epsilon-Ag3Sn (Pmmn); DFT-HSE06; density of states within about 0.2 eV of the Fermi level 0.224 states/eV per atom